Compound; Case; Functional; Remark; Result
intact Si–O bond near the amorphous HfO2/amorphous SiO2 interface; 1.3 Å into the amorphous SiO2 from interface 1, total charge 0, reaction: among the atoms of Si-O + NH3, a step that breaks Hf-O, Hf-O, Si-O, Si-N and N-H and forms Si-N and O-H; HSE06; "one path at one site in one model; may include a change elsewhere in the stack; not checked against measurements"; "energy of the reaction-path starting point relative to the neutral site and NH3 at infinite separation 0.41 eV; energy of the final state with respect to the neutral site plus free NH3 0.82 eV"
an O vacancy near the interface of amorphous SiO2 on amorphous InGaZnO4 (model 2); 1.8 Å into the amorphous SiO2 from interface 1, total charge 0, reaction: among the atoms of Si-Si + NH3, a step that breaks Si-H and N-H and forms Si-H and N-H; HSE06; "one path at one site in one model; only one step of a longer route, starting from an intermediate; not checked against measurements"; "energy of the reaction-path starting point relative to the neutral site and NH3 at infinite separation -1.93 eV; energy of the final state with respect to the neutral site plus free NH3 -1.93 eV"
a regular Si-Si bond near the interface of SiO2 on relaxed Si0.25Ge0.75(001); 0.7 Å into the Si0.25Ge0.75 from interface 2, total charge 0, reaction: Si-Si + NH3 → Si-NH2 + H-Si; r2SCAN+rVV10; "one path at one site in one model; an end point may not be fully relaxed; the path dips below its start; not checked against measurements"; energy of the reaction-path starting point relative to the neutral site and NH3 at infinite separation 0.24 eV